Pd2ZnBi (space group P4/mmm, tetragonal); r2SCAN meta-GGA; mean atoms-in-molecules (AIM) charge on Pd: -0.40 e; mean atoms-in-molecules (AIM) charge on Zn: 0.49 e; mean atoms-in-molecules (AIM) charge on Bi: 0.32 e
CaRh4In8 (space group I4/mmm); r2SCAN meta-GGA; mean atoms-in-molecules (AIM) charge on Ca: 1.39 e; mean atoms-in-molecules (AIM) charge on Rh: -0.82 e; mean atoms-in-molecules (AIM) charge on In: 0.24 e
Y2MgCu3Ge4 (space group P-4m2, tetragonal); r2SCAN meta-GGA; mean atoms-in-molecules (AIM) charge on Y: 1.73 e; mean atoms-in-molecules (AIM) charge on Mg: 1.58 e; mean atoms-in-molecules (AIM) charge on Cu: -0.40 e; mean atoms-in-molecules (AIM) charge on Ge: -0.96 e
TmTe3 (space group Cmcm); r2SCAN+rVV10; mean atoms-in-molecules (AIM) charge on Tm: 1.75 e; mean atoms-in-molecules (AIM) charge on Te: -0.58 e
Ca2NiC2 (space group C2/c); r2SCAN meta-GGA; mean atoms-in-molecules (AIM) charge on Ca: 1.36 e; mean atoms-in-molecules (AIM) charge on Ni: -0.60 e; mean atoms-in-molecules (AIM) charge on C: -1.05 e
Sr2Pd5Au5 (space group Pmmm, orthorhombic); r2SCAN meta-GGA; mean atoms-in-molecules (AIM) charge on Sr: 1.50 e; mean atoms-in-molecules (AIM) charge on Pd: -0.21 e; mean atoms-in-molecules (AIM) charge on Au: -0.39 e
La2Sc2Sn2O (space group I4/mmm, tetragonal); r2SCAN meta-GGA; mean atoms-in-molecules (AIM) charge on La: 1.30 e; mean atoms-in-molecules (AIM) charge on Sc: 1.53 e; mean atoms-in-molecules (AIM) charge on Sn: -2.08 e; mean atoms-in-molecules (AIM) charge on O: -1.50 e
SrAgSn2 (space group Cmcm); r2SCAN meta-GGA; mean atoms-in-molecules (AIM) charge on Sr: 1.35 e; mean atoms-in-molecules (AIM) charge on Ag: -0.45 e; mean atoms-in-molecules (AIM) charge on Sn: -0.45 e
Cs2Hg3Ge2S8 (space group P-1, triclinic); r2SCAN+rVV10; mean atoms-in-molecules (AIM) charge on Cs: 0.84 e; mean atoms-in-molecules (AIM) charge on Hg: 0.54 e; mean atoms-in-molecules (AIM) charge on Ge: 1.42 e; mean atoms-in-molecules (AIM) charge on S: -0.77 e
MgTiNi2 (space group P4/mmm, tetragonal); r2SCAN meta-GGA; mean atoms-in-molecules (AIM) charge on Mg: 1.55 e; mean atoms-in-molecules (AIM) charge on Ti: 1.38 e; mean atoms-in-molecules (AIM) charge on Ni: -1.46 e
Mg2Ir (space group I4/mmm, tetragonal); r2SCAN meta-GGA; mean atoms-in-molecules (AIM) charge on Mg: 1.53 e; mean atoms-in-molecules (AIM) charge on Ir: -3.06 e
LaYAl4 (space group F-43m, cubic); r2SCAN meta-GGA; mean atoms-in-molecules (AIM) charge on La: 1.04 e; mean atoms-in-molecules (AIM) charge on Y: 1.42 e; mean atoms-in-molecules (AIM) charge on Al: -0.61 e
AgPdGaO4 (space group Imma, orthorhombic); r2SCAN meta-GGA; mean atoms-in-molecules (AIM) charge on Ag: 0.76 e; mean atoms-in-molecules (AIM) charge on Pd: 1.41 e; mean atoms-in-molecules (AIM) charge on Ga: 1.97 e; mean atoms-in-molecules (AIM) charge on O: -1.03 e
Cs3RbW2S8 (space group P-3m1, trigonal); r2SCAN+rVV10; mean atoms-in-molecules (AIM) charge on Cs: 0.85 e; mean atoms-in-molecules (AIM) charge on Rb: 0.81 e; mean atoms-in-molecules (AIM) charge on W: 1.86 e; mean atoms-in-molecules (AIM) charge on S: -0.89 e
MgSb2O6 (space group P42/mnm); r2SCAN meta-GGA; mean atoms-in-molecules (AIM) charge on Mg: 1.77 e; mean atoms-in-molecules (AIM) charge on Sb: 3.12 e; mean atoms-in-molecules (AIM) charge on O: -1.33 e
Ba7InSb2O2 (space group I4/mmm, tetragonal); r2SCAN+rVV10; mean atoms-in-molecules (AIM) charge on Ba: 1.25 e; mean atoms-in-molecules (AIM) charge on In: -1.98 e; mean atoms-in-molecules (AIM) charge on Sb: -1.91 e; mean atoms-in-molecules (AIM) charge on O: -1.49 e
C14H14N12O6Zn (space group P-1, triclinic); r2SCAN+rVV10; mean atoms-in-molecules (AIM) charge on Zn: 1.39 e; mean atoms-in-molecules (AIM) charge on C: 0.77 e; mean atoms-in-molecules (AIM) charge on O: -1.26 e; mean atoms-in-molecules (AIM) charge on N: -0.70 e; mean atoms-in-molecules (AIM) charge on H: 0.28 e
RaYAgTe3 (space group Cmcm, orthorhombic); r2SCAN+rVV10; mean atoms-in-molecules (AIM) charge on Ag: 0.00 e; mean atoms-in-molecules (AIM) charge on Ra: 1.45 e; mean atoms-in-molecules (AIM) charge on Y: 1.88 e; mean atoms-in-molecules (AIM) charge on Te: -1.11 e
Ca2AuGa5 (space group Cmcm); r2SCAN meta-GGA; mean atoms-in-molecules (AIM) charge on Ca: 1.40 e; mean atoms-in-molecules (AIM) charge on Au: -1.36 e; mean atoms-in-molecules (AIM) charge on Ga: -0.29 e
BaZrBr6 (space group C2/m, monoclinic); r2SCAN+rVV10; mean atoms-in-molecules (AIM) charge on Ba: 1.62 e; mean atoms-in-molecules (AIM) charge on Zr: 2.28 e; mean atoms-in-molecules (AIM) charge on Br: -0.65 e
Ba2YGeTe5 (space group Cmc2_1, orthorhombic); r2SCAN+rVV10; mean atoms-in-molecules (AIM) charge on Ba: 1.42 e; mean atoms-in-molecules (AIM) charge on Y: 1.87 e; mean atoms-in-molecules (AIM) charge on Ge: 0.38 e; mean atoms-in-molecules (AIM) charge on Te: -1.02 e
Tl2SnCl2F4 (space group C2/m, monoclinic); r2SCAN+rVV10; mean atoms-in-molecules (AIM) charge on Tl: 0.85 e; mean atoms-in-molecules (AIM) charge on Sn: 2.62 e; mean atoms-in-molecules (AIM) charge on Cl: -0.63 e; mean atoms-in-molecules (AIM) charge on F: -0.77 e
VPd5Pt5 (space group P1, triclinic); r2SCAN meta-GGA; mean atoms-in-molecules (AIM) charge on V: 1.38 e; mean atoms-in-molecules (AIM) charge on Pd: -0.05 e; mean atoms-in-molecules (AIM) charge on Pt: -0.22 e
Zr4InC2S (space group P-6m2, hexagonal); r2SCAN meta-GGA; mean atoms-in-molecules (AIM) charge on Zr: 1.70 e; mean atoms-in-molecules (AIM) charge on In: -0.96 e; mean atoms-in-molecules (AIM) charge on C: -2.23 e; mean atoms-in-molecules (AIM) charge on S: -1.40 e